crystal	symmetry	system	theory	remark	d$_{min}$(B-As) at the As core [Å]	length of the most extended boron–arsenic bond at the arsenic core [Å]	d$_{min}$(As-As) at the As core [Å]	longest As–As bond length in the As dislocation core [Å]
boron arsenide	F$\bar{4}$3m	vacancy Frank partial, Burgers vector 1/3⟨111⟩, line along ⟨110⟩, fault plane (111), core structure: 5/7 ring, with every atom fourfold, dipole array with cores 14 Å apart	r2SCAN	not checked against measurements; the cell has little or no gap, so it may not be converged	1.96	2.40	2.37	2.56